[RPA@r2SCAN] GaBN2 [P-4m2] (remark: doubtful: the cell and its end members may not have kept one structure): enthalpy of mixing ΔH_mix from the F-43m end members GaN and BN = 359.2 meV/atom